Calculated properties

| Compound | Case | Theory | Remark | Result |
|---|---|---|---|---|
| P6_3mc InN with a substitutional Ge_In concentration of 8.9×10²⁰ cm⁻³ (2.78% of In sites) | periodic array of neutral dopants, at the undoped r2SCAN lattice, no spin-orbit coupling | TASK on r2SCAN geometries | the same calculation in HSE06 missed its lab check | calculated band gap change of the undoped host at the same electron concentration in a jellium background -0.047 eV; optical bandgap increase of the undoped host with as many excess electrons in a homogeneous neutralizing background 1.662 eV; optical effective mass of the undoped host with the same number of electrons added in a jellium background 0.391 m_e; bare free-carrier plasmon energy of the impurity-free host with the same number of added electrons in jellium 1.77 eV |
| heavily vanadium-doped ZnO (P63mc, 6.25% of the zinc replaced, 2.6×10²¹ dopant atoms/cm³) | periodic array of neutral dopants, at the undoped r2SCAN lattice, no spin-orbit coupling | LAK on r2SCAN geometries | the same calculation in HSE06 missed its lab check | calculated band gap change of the undoped host at the same electron concentration in a jellium background -0.026 eV; optical bandgap increase of the undoped host with as many excess electrons in a homogeneous neutralizing background 1.948 eV; optical effective mass of the undoped host with the same number of electrons added in a jellium background 0.579 m_e; bare free-carrier plasmon energy of the impurity-free host with the same number of added electrons in jellium 2.51 eV |
| heavily selenium-doped InN (P63mc, 6.25% of the nitrogen replaced, 2.0×10²¹ dopant atoms/cm³) | periodic array of neutral dopants, at the undoped r2SCAN lattice, no spin-orbit coupling | TASK on r2SCAN geometries | the same calculation in HSE06 missed its lab check | calculated band gap change of the undoped host at the same electron concentration in a jellium background -0.103 eV; optical bandgap increase of the undoped host with as many excess electrons in a homogeneous neutralizing background 2.265 eV; optical effective mass of the undoped host with the same number of electrons added in a jellium background 0.525 m_e; bare free-carrier plasmon energy of the impurity-free host with the same number of added electrons in jellium 2.29 eV |
| 2H-MoS2 (P63/mmc) with Sb on 2.08% of the S sites (7.7×10²⁰ cm⁻³) | bulk layered crystal, periodic array of neutral dopants, at the undoped r2SCAN+rVV10 lattice, no spin-orbit coupling | TASK on r2SCAN+rVV10 geometries | the same calculation in HSE06 missed its lab check; the band edge that is followed isn't the host's outermost in this method | calculated ΔEg (undoped host, same hole density, jellium background) 0.007 eV |
| anatase TiO₂ (I41/amd) doped with H on 0.781% of the O sites (4.6×10²⁰ cm⁻³) | periodic array of neutral dopants, at the undoped r2SCAN lattice, no spin-orbit coupling | TASK on r2SCAN geometries | the same calculation in HSE06 missed its lab check | calculated band gap change of the undoped host at the same electron concentration in a jellium background 0.027 eV; optical effective mass of the undoped host with the same number of electrons added in a jellium background 0.812 m_e; bare free-carrier plasmon energy of the impurity-free host with the same number of added electrons in jellium 0.881 eV |
| BAs (space group F-43m) doped with Be to 2.3×10²¹ cm⁻³ (6.25% substitution of B) | periodic array of neutral dopants, at the undoped r2SCAN lattice, no spin-orbit coupling | TASK on r2SCAN geometries | the same calculation in HSE06 missed its lab check | calculated ΔEg (undoped host, same hole density, jellium background) 0.039 eV; optical mass m_opt with the acceptors replaced by host atoms and jellium at the same hole count 0.343 m_e; unscreened plasma energy of the undoped host at the same hole concentration with a jellium background 3.03 eV |
| heavily vanadium-doped ZnO (P63mc, 2.78% of the zinc replaced, 1.2×10²¹ dopant atoms/cm³) | periodic array of neutral dopants, at the undoped r2SCAN lattice, no spin-orbit coupling | HSE06 on r2SCAN geometries | this method missed its lab check | calculated band gap change of the undoped host at the same electron concentration in a jellium background -0.136 eV; optical bandgap increase of the undoped host with as many excess electrons in a homogeneous neutralizing background 1.223 eV; optical effective mass of the undoped host with the same number of electrons added in a jellium background 0.437 m_e; bare free-carrier plasmon energy of the impurity-free host with the same number of added electrons in jellium 1.93 eV |
| In-site-doped In₂O₃ (Ia-3) with [Nb]/([Nb] + [In]) = 1.56% (4.8×10²⁰ cm⁻³) | periodic array of neutral dopants, site beside 6 O, at the undoped r2SCAN lattice, site symmetry 2, no spin-orbit coupling | TASK on r2SCAN geometries | the same calculation in HSE06 missed its lab check | calculated band gap change of the undoped host at the same electron concentration in a jellium background -0.051 eV; optical bandgap increase of the undoped host with as many excess electrons in a homogeneous neutralizing background 1.086 eV; optical effective mass of the undoped host with the same number of electrons added in a jellium background 0.395 m_e; bare free-carrier plasmon energy of the impurity-free host with the same number of added electrons in jellium 1.83 eV |
| α-Ga₂O₃:Ge (R-3c) with Ge_Ga on 6.25% of Ga sites, 2.6×10²¹ cm⁻³ | periodic array of neutral dopants, at the undoped r2SCAN lattice, no spin-orbit coupling | TASK on r2SCAN geometries | the same calculation in HSE06 missed its lab check | calculated band gap change of the undoped host at the same electron concentration in a jellium background -0.072 eV; optical effective mass of the undoped host with the same number of electrons added in a jellium background 0.537 m_e; bare free-carrier plasmon energy of the impurity-free host with the same number of added electrons in jellium 2.58 eV |
| wurtzite CdS (P6₃mc) in which 1.39% of the Cd sites hold Al, a dopant density of 2.8×10²⁰ cm⁻³ | periodic array of neutral dopants, at the undoped r2SCAN+rVV10 lattice, no spin-orbit coupling | LAK on r2SCAN geometries | the same calculation in HSE06 missed its lab check | calculated band gap change of the undoped host at the same electron concentration in a jellium background 0.000 eV; optical bandgap increase of the undoped host with as many excess electrons in a homogeneous neutralizing background 0.715 eV; optical effective mass of the undoped host with the same number of electrons added in a jellium background 0.317 m_e; bare free-carrier plasmon energy of the impurity-free host with the same number of added electrons in jellium 1.10 eV |
| bulk GaAs (F-43m) in which 3.12% of the gallium sites are occupied by mercury (impurity density 6.9×10²⁰ cm⁻³) | periodic array of neutral dopants, at the undoped r2SCAN lattice, no spin-orbit coupling | LAK on r2SCAN geometries | the same calculation in HSE06 missed its lab check | calculated ΔEg (undoped host, same hole density, jellium background) 0.000 eV; upward shift of the absorption onset energy (pristine host, same hole density, uniform neutralising background) 0.414 eV; optical mass m_opt with the acceptors replaced by host atoms and jellium at the same hole count 0.427 m_e; unscreened plasma energy of the undoped host at the same hole concentration with a jellium background 1.49 eV |
| bulk AlP (F-43m) in which 1.56% of the aluminum sites are occupied by tin (impurity density 3.8×10²⁰ cm⁻³) | periodic array of neutral dopants, at the undoped r2SCAN lattice, no spin-orbit coupling | TASK on r2SCAN geometries | the same calculation in HSE06 missed its lab check | calculated band gap change of the undoped host at the same electron concentration in a jellium background -0.026 eV; optical effective mass of the undoped host with the same number of electrons added in a jellium background 0.371 m_e; bare free-carrier plasmon energy of the impurity-free host with the same number of added electrons in jellium 1.19 eV |
| ZnSe (space group F-43m) doped with Cl to 1.4×10²¹ cm⁻³ (6.25% substitution of Se) | periodic array of neutral dopants, at the undoped r2SCAN lattice, no spin-orbit coupling | HSE06 on r2SCAN geometries | this method missed its lab check | calculated band gap change of the undoped host at the same electron concentration in a jellium background -0.135 eV |
| MgZnO₂:Al (space group Pmc2₁) with Al substituting 12.5% of Mg, [Al_Mg] = 2.6×10²¹ cm⁻³ | ordered alloy, periodic array of neutral dopants, at the undoped r2SCAN lattice, no spin-orbit coupling | TASK on r2SCAN geometries | the same calculation in HSE06 missed its lab check | calculated band gap change of the undoped host at the same electron concentration in a jellium background -0.184 eV; optical bandgap increase of the undoped host with as many excess electrons in a homogeneous neutralizing background 1.350 eV; optical effective mass of the undoped host with the same number of electrons added in a jellium background 0.593 m_e; bare free-carrier plasmon energy of the impurity-free host with the same number of added electrons in jellium 2.48 eV |
| BAs (space group F-43m) doped with Ge to 1.1×10²¹ cm⁻³ (3.12% substitution of B) | periodic array of neutral dopants, at the undoped r2SCAN lattice, no spin-orbit coupling | LAK on r2SCAN geometries | the same calculation in HSE06 missed its lab check | calculated band gap change of the undoped host at the same electron concentration in a jellium background -0.009 eV; optical effective mass of the undoped host with the same number of electrons added in a jellium background 0.377 m_e; bare free-carrier plasmon energy of the impurity-free host with the same number of added electrons in jellium 2.04 eV |
| InN (P63mc) with O on 1.39% of the N sites (4.5×10²⁰ cm⁻³) | periodic array of neutral dopants, at the undoped r2SCAN lattice, no spin-orbit coupling | TASK on r2SCAN geometries | the same calculation in HSE06 missed its lab check | calculated band gap change of the undoped host at the same electron concentration in a jellium background -0.024 eV; optical bandgap increase of the undoped host with as many excess electrons in a homogeneous neutralizing background 1.263 eV; optical effective mass of the undoped host with the same number of electrons added in a jellium background 0.307 m_e; bare free-carrier plasmon energy of the impurity-free host with the same number of added electrons in jellium 1.41 eV |
| bulk BP (F-43m) in which 1.56% of the phosphorus sites are occupied by tellurium (impurity density 6.7×10²⁰ cm⁻³) | periodic array of neutral dopants, at the undoped r2SCAN lattice, no spin-orbit coupling | DFT (r2SCAN) | the same calculation in HSE06 missed its lab check | calculated band gap change of the undoped host at the same electron concentration in a jellium background -0.005 eV; optical effective mass of the undoped host with the same number of electrons added in a jellium background 0.376 m_e; bare free-carrier plasmon energy of the impurity-free host with the same number of added electrons in jellium 1.57 eV |
| wurtzite CdS (P63mc) with In on 6.25% of the Cd sites (1.2×10²¹ cm⁻³) | periodic array of neutral dopants, at the undoped r2SCAN+rVV10 lattice, no spin-orbit coupling | LAK on r2SCAN geometries | the same calculation in HSE06 missed its lab check | calculated band gap change of the undoped host at the same electron concentration in a jellium background -0.003 eV; optical bandgap increase of the undoped host with as many excess electrons in a homogeneous neutralizing background 1.518 eV; optical effective mass of the undoped host with the same number of electrons added in a jellium background 0.509 m_e; bare free-carrier plasmon energy of the impurity-free host with the same number of added electrons in jellium 1.84 eV |